When forsterite (Mg₂SiO₄) is calculated with DFT-PBE, the calculated smallest direct gap is 4.663 eV. When it is measured, the band gap is 8.8 eV (forsterite, 298 K, approximate value).
When orthorhombic CaTiO₃ (uniaxially strained by -1% along [001]) is calculated with DFT-PBEsol, the energy relative to the unstrained cell is 0.875 meV/atom and the uniaxial stress, positive in tension is -2.394 GPa.
When Y4As2S3 (P-6m2) is calculated with PET-MAD-S 1.6+D3(BJ) (machine-learned potential), the volume is 25.4 Å³/atom.
When EuZn2GaGe (P4/nmm) is calculated with PBE+U, the volume is 20.3 Å³/atom.
We ran DFT-PBEsol on monoclinic Ga₂Al₃N₂As₃ (Cm) and found that its volume is 17.2 Å³/atom.
When rhombohedral ordered ZnS₀.₂Te₀.₈ (R3m) is calculated with MACE-MPA-0 (machine-learned potential), the shear modulus (Hill average) is 20.54 GPa, the Young's modulus (Hill average) is 53.69 GPa, the elastic constant C11 is 77.47 GPa, the elastic constant C12 is 33.68 GPa, the elastic constant C13 is 25.96 GPa and the elastic constant C33 is 91.66 GPa.
We ran SevenNet-0 (machine-learned potential) on tetragonal PbTiO3 (P4mm) (-2.25% uniaxial strain along [001]) and found that its energy relative to the unstrained cell is 0.464 meV/atom and its uniaxial stress, positive in tension is -0.423 GPa.
We ran PBE+U on rhombohedral Mn₂HfSnO₆ (R3) and found that its magnetic moment is 0.00 μB/atom.
We ran DFT-PBEsol on a sheet of NbW2S6 and found that its lattice constant a is 3.211 Å, its lattice constant b is 16.69 Å, its mean distance to the nearest neighbour is 2.404 Å, its height between the outermost atoms is 3.129 Å, its shortest distance from W to its first shell of neighbours is 2.396 Å and its longest distance from W to its first shell of neighbours is 2.406 Å.
When trigonal Sn₂Pb₃Si₃ (P3m1) (under 2 GPa) is calculated with DFT-PBEsol, the volume is 29.2 Å³/atom.
We ran PBE+D3 on an atomically thin sheet of GaTe and found that its ionization potential is 5.30 eV.
When In2Ga3AlAs6 (P1) (+2.4% biaxial strain in the (001) plane, other dimensions held) is calculated with DFT (r2SCAN), the calculated band gap is 0.44 eV.